Computed values

1T-HfS2 (P-3m1), interstitial N / DD-RSH-CAM / nearest-neighbour distance dNN of N (neighbour: S), charge +1 1.60 Å / nearest-neighbour distance dNN of N (neighbour: S), charge 0 1.64 Å / nearest-neighbour distance dNN of N (neighbour: S), charge -1 1.68 Å